Calculated properties

At the DFT-HSE06 level, a neutral N vacancy (next to 3 Al and 1 Ga) in GaAl2N2As [P1] (24-atom cell) shows an electronic DOS in a window of about ±0.4 eV centered on the Fermi energy of 0.097 states/eV per atom. According to OFR2, yttrium tantalum germanide (YTaGe) [P4/nmm] has an electronic DOS in a window of about ±0.4 eV centered on the Fermi energy of 0.727 states/eV per atom.